DFT results

With PET-OMAD-S+D3(BJ) (machine-learned potential), we obtain for a sheet of Bi2Te2S (R-3m) (1 layer) a cleavage energy Ecl of 0.67 J/m2.
With PET-OMAD-S+D3(BJ) (machine-learned potential), we obtain for a 2D form of PtS₂ (P-3m1) (2 layers) a cleavage energy Ecl of 0.96 J/m2.